Q: What does PET-MAD-S 1.6 (machine-learned potential) give for trigonal Au3InGe4 in P-3m1, trigonal (remark: without LO-TO splitting)?
A: The top zone-centre optical mode is 175 cm-1.

Q: What does PET-MAD-S 1.6 (machine-learned potential) give for KAgBr2 in P-3m1 (remark: without LO-TO splitting)?
A: The top zone-centre optical mode is 153 cm-1.

Q: What does GGA-PBEsol give for hcp Fe in P63/mmc (+1.5% biaxial strain in the (0001) plane) (remark: without LO-TO splitting)?
A: The top zone-centre optical mode is 342 cm-1.

Task: estimate the PET-OMat-S (machine-learned potential) result for tetragonal Sr2AlVO6 in P4/mmm, tetragonal (remark: without LO-TO splitting).
Answer: top zone-centre optical mode 683 cm-1

Task: estimate the BLYP result for cubic Hf3SnO8 in P-43m, cubic (remark: without LO-TO splitting).
Answer: top zone-centre optical mode 678 cm-1

Task: estimate the SevenNet-0 (machine-learned potential) result for rhombohedral LiGaF4 in R-3m, rhombohedral (remark: without LO-TO splitting).
Answer: top zone-centre optical mode 552 cm-1

Task: estimate the GGA-PBEsol result for a sheet of GeSe (+1% biaxial strain in its plane) (remark: without LO-TO splitting).
Answer: top zone-centre optical mode 238 cm-1

Task: estimate the GFN1-xTB (tight binding) result for ST12 germanium (uniaxial strain ε = +1.2% along [110]) (remark: without LO-TO splitting).
Answer: top zone-centre optical mode 212 cm-1
Experiment gives unstrained Ge (diamond type, Fd-3m) a highest zone-centre phonon of 301 cm⁻¹ (Raman scattering).